DFT results

Task: estimate the PET-MAD (a learned potential) result for an elementary silicon diffusion step along the O–Si⁴⁺–O linkage in model A of the Si(110)–SiO2 boundary with -0.1% applied strain (around site 20, Si–O–Si = 139° and 135°).
Answer: formation energy relative to the atom in crystalline Si 4.63 eV and migration barrier 0.187 eV

Q: What does HSE06 hybrid DFT give for C migration along the Si⁴⁺-O-Si⁴⁺ bridge in amorphous SiO2 (model C, bridge 42, Si-O-Si angle 155°)?
A: The formation energy relative to the atom in crystalline Si is 4.16 eV and the migration barrier is 0.753 eV.